First-principles data

Calculations on wurtzite AlAs in P6₃mc (under biaxial strain of +3% in the (0001) plane, other dimensions fixed) with PBE0@PBE yield a theoretical direct gap E_g,dir of 2.590 eV. As measured, unstrained AlAs (zincblende, F-43m) has a smallest direct gap of 3.14 eV (300 K, transmission).